Calculated properties

[r2SCAN+D3(BJ)] trigonal InSiTe3 (P-31m), Lu_In, 1 in 6: substitution energy = -2.7 eV
[HSE06] Pd2P (Fm-3m), Cu substituting for Pd, 1 in 16: substitution energy = 0.7 eV
[r2SCAN+SOC] AsP, Sb_As in a sheet, 1 in 16 (remark: doubtful: it includes the strain energy of another functional's geometry): substitution energy = 0.2 eV
[HSE06] orthorhombic CaZrO3 (Pnma), Au substituting for Zr, 1 in 8 (remark: doubtful: two programs disagree under PBEsol): substitution energy = 12.4 eV
[r2SCAN+SOC] Ta3GeN (Cmcm), As substituting for Ge, 1 in 6: substitution energy = 0.1 eV
[vdW-DF3-opt2] ScRhAu2 (I-4m2), Pd substituting for Au (site 2 of 2), 1 in 16 (remark: doubtful: it includes the strain energy of another functional's geometry): substitution energy = 0.0 eV
[HSE06] Rb4K2Fe2O5 (Cm), Ba substituting for K, 1 in 4 (remark: doubtful: it includes the strain energy of another functional's geometry): substitution energy = 0.0 eV
[PET-OMat-S (machine-learned potential)] Sc4N2Te3 (Pnma), Ca substituting for Sc (9-fold site), 1 in 16: substitution energy = 0.9 eV
[vdW-DF-cx] hexagonal IrGa2 (P-62m), In_Ga (12-fold site), 1 in 18 (remark: doubtful: it includes the strain energy of another functional's geometry): substitution energy = 0.9 eV
[r2SCAN] cubic Ba2RuFeO6 (Fm-3m), F_O, 1 in 24 (remark: not the ground state; doubtful): substitution energy = -2.0 eV
[PBEsol] orthorhombic HfZr6C2N5 (Imm2), O_N (site 4 of 5), 1 in 10: substitution energy = -1.6 eV
[SevenNet-0 (machine-learned potential)] monoclinic V3Mo8 (C2/m), Ti_V (site 2 of 2), 1 in 9: substitution energy = -0.4 eV